Calculated properties

Q: What does DFT-r2SCAN give for Ca2Pt3CuAl4 in P-4m2?
A: The DOS(E_F) (with SOC) is 0.47 per eV per atom and the binding energy per atom relative to free atoms (SOC included) is 4.69 eV per atom.